Within DFT-PBE, rhombohedral Al₂YLaO₆ (R32) (-2.4% isotropic strain within the (0001) plane) is found to have a strain perpendicular to the (0001) plane of 1.211 %.
HgCd3S2Se2 (P3m1) (+2% biaxial strain in the (0001) plane) was studied in DFT-PBEsol, where its strain perpendicular to the (0001) plane equals -1.834 %.
Within PBE+D3(BJ), hexagonal TaBiSe₄ (P-6m2) (-0.75% isotropic strain within the (0001) plane) is found to have a strain perpendicular to the (0001) plane of 0.458 %.
Within DFT-PBEsol, rhombohedral In₂GeGa₂Te₅ (R3m) (-1.5% isotropic strain within the (0001) plane) is found to have a strain perpendicular to the (0001) plane of 1.759 %.
Within DFT-PBE, GaN (-1% isotropic strain within the (0001) plane) is found to have a strain perpendicular to the (0001) plane of 0.452 %.
rhombohedral Pt₃SSe₅ (R3) (-1.5% isotropic strain within the (0001) plane) was studied in PBE+D3(BJ), where its strain perpendicular to the (0001) plane equals 2.344 %.
Within PBE+D3(BJ), hexagonal AlBNAs (P-6m2) (-0.5% isotropic strain within the (0001) plane) is found to have a strain perpendicular to the (0001) plane of 0.133 %.
SnSi5Ge6 (P3m1) (+1.5% biaxial strain in the (0001) plane) was studied in DFT-r2SCAN, where its strain perpendicular to the (0001) plane equals -0.434 %.